When Al (Fm-3m) is measured, the mean surface energy is 1.1 J/m² (300 K, approximate).
Q: What does r2SCAN meta-GGA give for the Al (001) surface [Fm-3m] (4.0 Å thick)?
A: The surface energy σ is 1.13 J m⁻².

Task: estimate the DFT (PBE) result for the β-Ga$_2$O$_3$ (100) surface (11.9 Å thick) (remark: doubtful: it includes the strain energy of another functional's geometry).
Answer: surface energy σ 0.40 J m⁻²

Task: estimate the r2SCAN meta-GGA result for the HfTiO$_4$ (001) surface [C2/m] (19.6 Å thick).
Answer: surface energy σ 0.68 J m⁻²

Q: What does DFT (PBE) give for the PtNiGe$_2$ (010) surface [Pmc2$_1$] (12.1 Å thick)?
A: The surface energy σ is 1.55 J m⁻².

Q: What does DFT (PBE) give for the (11-20) surface of GeSnSTe [R3m] (6.3 Å film)?
A: The surface energy σ is 0.29 J m⁻².

Q: What does MACE-MPA-0 (machine-learned potential) give for the CuAu-type NaBi (110) surface (9.6 Å thick)?
A: The surface energy σ is 0.24 J m⁻².

Q: What does DFT (PBE) give for the Nb$_2$CN (11-20) surface [P3m1] (6.5 Å thick) (remark: doubtful: it includes the strain energy of another functional's geometry)?
A: The surface energy σ is 1.49 J m⁻².

Q: What does DFT (PBE) give for the Nb$_2$W$_2$Mo (100) surface [C2/m] (12.9 Å thick) (remark: doubtful: it includes the strain energy of another functional's geometry)?
A: The surface energy σ is 2.84 J m⁻².

Task: estimate the r2SCAN meta-GGA result for the HfTa$_2$Nb$_2$C$_5$ (010) surface [Imm2] (6.7 Å thick).
Answer: surface energy σ 1.63 J m⁻²

Q: What does DFT (PBE) give for the NiSi$_2$ (111) surface [Fm-3m] (15.6 Å thick) (remark: doubtful: it includes the strain energy of another functional's geometry)?
A: The surface energy σ is 1.00 J m⁻².

Q: What does DFT (PBE) give for the MgCdSe$_2$ (11-20) surface [R-3m] (5.9 Å thick) (remark: doubtful: it includes the strain energy of another functional's geometry)?
A: The surface energy σ is 0.77 J m⁻².

Q: What does DFT (PBEsol) give for the CoAuSb$_4$ (110) surface [P2/m] (12.7 Å thick)?
A: The surface energy σ is 0.67 J m⁻².

Task: estimate the PET-OMat-S (machine-learned potential) result for the Ti$_4$CdAlC$_2$ (11-20) surface [P-6m2] (7.6 Å thick).
Answer: surface energy σ 2.13 J m⁻²

Q: What does DFT (PBE) give for the Hf$_2$S (10-10) surface [P6$_3$/mmc] (8.8 Å thick)?
A: The surface energy σ is 2.04 J m⁻².

Q: What does DFT (PBEsol) give for the GeCSi$_6$ (010) surface [Cm] (3.7 Å thick)?
A: The surface energy σ is 1.02 J m⁻².

Task: estimate the DFT (PBE) result for the MgCdZnO$_3$ (11-20) surface [P3m1] (9.4 Å thick).
Answer: surface energy σ 1.24 J m⁻²

Q: What does DFT-LDA give for the CoNiSi$_4$ (101) surface [P4/mmm] (12.3 Å thick)?
A: The surface energy σ is 1.67 J m⁻².

Q: What does DFT (PBEsol) give for the 211 MAX phase V$_2$AlC (11-20) surface (7.2 Å thick)?
A: The surface energy σ is 3.17 J m⁻².

As measured, In (I4/mmm) has a mean surface energy of 0.674 J/m² (high temperature, near melting point).
Task: estimate the DFT-LDA result for the bct In (110) surface (4.9 Å thick).
Answer: surface energy σ 0.62 J m⁻²

Task: estimate the DFT (PBE) result for the hexagonal MoP (11-20) surface (4.9 Å thick).
Answer: surface energy σ 2.19 J m⁻²

Q: What does DFT (PBEsol) give for the YB$_6$ (111) surface [Pm-3m] (11.7 Å thick) (remark: doubtful: it includes the strain energy of another functional's geometry)?
A: The surface energy σ is 1.60 J m⁻².

Q: What does RPBE give for the Ga$_2$AlP$_2$As (11-20) surface [P3m1] (9.8 Å thick) (remark: doubtful: it includes the strain energy of another functional's geometry)?
A: The surface energy σ is 0.64 J m⁻².

Q: What does MACE-MPA-0+D3(BJ) (machine-learned potential) give for the Cd$_2$PCl (11-20) surface [P3m1] (6.5 Å thick)?
A: The surface energy σ is 0.33 J m⁻².

Q: What does rev-vdW-DF2 give for the L12 TiPt$_3$ (111) surface [Pm-3m] (13.5 Å thick) (remark: doubtful: it includes the strain energy of another functional's geometry)?
A: The surface energy σ is 2.02 J m⁻².

Task: estimate the r²SCAN+D3(BJ)-ATM result for the MgZn$_4$O$_5$ (110) surface [I4/mmm] (4.3 Å thick) (remark: doubtful: it includes the strain energy of another functional's geometry).
Answer: surface energy σ 1.05 J m⁻²

Task: estimate the MACE-MPA-0 (machine-learned potential) result for the RuIr (110) surface [P4/mmm] (9.5 Å thick).
Answer: surface energy σ 2.88 J m⁻²

Q: What does DFT (PBE) give for the MnP-type PtGe (100) surface (8.7 Å thick)?
A: The surface energy σ is 1.27 J m⁻².

Task: estimate the PET-OMAD-S (machine-learned potential) result for the B20 CoGe (001) surface [P2$_1$3] (9.3 Å thick).
Answer: surface energy σ 1.50 J m⁻²

Q: What does DFT-LDA give for the (100) surface of Pd2SnGe [Pmn21] (7.1 Å film)?
A: The surface energy σ is 1.39 J m⁻².

When CdO (Fm-3m) is measured, the mean surface energy is 0.5 J/m² (rough surface enthalpy from heat of dissolution of powder, heat of solution calorimetry).
Q: What does r2SCAN meta-GGA give for the (110) surface plane of monteponite (CdO) (8.3 Å thick)?
A: The surface energy σ is 1.50 J m⁻².

Q: What does PET-OMat-S (machine-learned potential) give for the B$_2$AlN$_3$ (100) surface [I-4m2] (8.2 Å thick)?
A: The surface energy σ is 1.92 J m⁻².

Measurements on HfC (phase not stated) find a mean surface energy of 2.13 J/m² (1723 K, multiphase equilibrium).
Q: What does DFT (PBE) give for the B1 HfC (110) surface (6.5 Å thick) (remark: doubtful: it includes the strain energy of another functional's geometry)?
A: The surface energy σ is 3.56 J m⁻².